{"compound": "ErTlSe2", "space_group": "R-3m", "method": "GGA-PBEsol", "magnetic moment [μB/atom]": 0.70}
{"compound": "niobium molybdenum oxide NbMoO5", "space_group": "Amm2", "system": "at 2 GPa", "method": "GGA-PBE", "magnetic moment [μB/atom]": 0.09}
{"compound": "CrVO4 (chromium vanadate)", "space_group": "Pmn2_1", "method": "r²SCAN", "magnetic moment [μB/atom]": 0.50}
{"compound": "Co3Ni2Ag intermetallic", "space_group": "P-3m1", "method": "PW91", "magnetic moment [μB/atom]": 1.04}